DFT results

DFT-HSE06 run on α-TeVO4 finished: calculated widest gap near the Fermi level = 2.765 eV, calculated gap between filled and empty levels = 2.765 eV, largest spin moment on one atom = 0.808 μB
DD-r2SCANH run on Ga2SiSe (space group I-42d, #122), substitutional S on the Se site, 1-in-16 replacement finished: calculated widest gap near the Fermi level = 1.806 eV, calculated gap between filled and empty levels = 1.806 eV
DD-RSH-CAM run on 2H-YCuO2 (space group P63/mmc, #194) finished: calculated widest gap near the Fermi level = 4.985 eV, calculated gap between filled and empty levels = 4.985 eV [experiment: YCuO2 (phase not stated): optical gap = 3.5 eV]
DFT-HSE06 run on Sc2MoO6 (space group P42/mnm), neutral Sc vacancy, 36-atom cell (remark: doubtful) finished: calculated widest gap near the Fermi level = 1.865 eV
DFT-r2SCAN run on KNiRhCl6 (space group P312, #149) finished: calculated widest gap near the Fermi level = 2.223 eV, calculated gap between filled and empty levels = 2.223 eV
HSE06+D3(BJ) run on ZrPtSe4 (space group C2/m, #12), substitutional I on the Se site (next to 3 Pt), 1-in-24 replacement finished: calculated widest gap near the Fermi level = 0.350 eV, calculated gap between filled and empty levels = 0.000 eV
DFT-HSE06 run on AlN (space group Fm-3m), Cl substituting for N, 3.7% Cl (remark: doubtful: the moment doesn't fit the electron count, so bands are partly filled on this k-mesh) finished: calculated widest gap near the Fermi level = 4.556 eV, calculated gap between filled and empty levels = 0.000 eV, net spin moment of the cell = 1.25 μB, largest spin moment on one atom = 0.080 μB [experiment: undoped AlN (wurtzite, P63mc): band gap = 6.2 eV (300 K, direct)]
HSE06+D3(BJ) run on Hf4TiS4Se6 (space group P3m1, #156), neutral Hf vacancy (site 3 of 4), 45 atoms per supercell finished: calculated widest gap near the Fermi level = 0.581 eV, calculated gap between filled and empty levels = 0.581 eV
r2SCAN0 run on 4H-Ge (space group P63/mmc, #194), vanadium on a lattice site (site 2 of 2), 1-in-32 replacement (remark: doubtful: the moment doesn't fit the electron count, so bands are partly filled on this k-mesh) finished: calculated widest gap near the Fermi level = 0.800 eV, calculated gap between filled and empty levels = 0.000 eV, net spin moment of the cell = 2 μB, largest spin moment on one atom = 2.125 μB
DFT-PBEsol run on ZnTa2O6 (space group P42/mnm, #136), substitutional S on the O site (site 1 of 2), with 2.08% sulfur finished: calculated widest gap near the Fermi level = 2.256 eV, calculated gap between filled and empty levels = 2.256 eV [experiment: undoped ZnTa2O6 (Pbcn): band gap = 4.36 eV]
HSE06+D3 run on BeZnI4 (space group I222), In substituting for Zn, 1 in 8 finished: calculated widest gap near the Fermi level = 1.826 eV, calculated gap between filled and empty levels = 0.925 eV, net spin moment of the cell = 1 μB, largest spin moment on one atom = 0.314 μB
evGW0@PBEsol run on layered LiRhO2, substitutional Na on the Li site, 1-in-13 replacement finished: calculated widest gap near the Fermi level = 2.914 eV, calculated gap between filled and empty levels = 2.914 eV